one Si atom on suspended monolayer hexagonal BN with a single B vacancy, its 3 rim atoms substituted with O by transition-state theory on HSE06-D3(BJ) on r2SCAN+rVV10 geometries (remark: not checked against measurements; bonds of the sheet break open; the atom probably desorbs more easily than it passes; rough, by a factor of ten or more; no tunnelling) -> log10 of the rate of crossing the barrier through the sheet in s⁻¹ (from where it lands, 25 °C) -24.4, log10 of the rate of crossing the barrier through the sheet in s⁻¹ (from where it lands, 400 °C) -3.9
isolated H atom on suspended monolayer h-BN with one N monovacancy, the relaxed defect's two sides differ, and one is called the upper by transition-state theory on rev-vdW-DF2 on r2SCAN+rVV10 geometries (remark: not checked against measurements; only between two bound sites, not for getting free; leaving the opening costs more; rough, by a factor of ten or more; no tunnelling) -> log10 of the rate of crossing the barrier through the sheet in s⁻¹ (from where it lands from above, 25 °C) -19.4, log10 of the rate of crossing the barrier through the sheet in s⁻¹ (from where it lands from above, 400 °C) -1.2